Computed values

formula & space group & case & method & change in net spin moment caused by a single vacancy [μ_B] \\
\hline
Sr3Ga2As2S2 & R-3m & neutral S vacancy & r2SCAN & 0.00 \\
NiGa4N5 & P-4m2 & neutral N vacancy & r2SCAN & 0.00 \\